Computed values

We ran DFT-PBE on the barium tin sulfide BaSnS3 [Pnma, no. 62] and found that its magnetic moment is 0.00 μB per atom.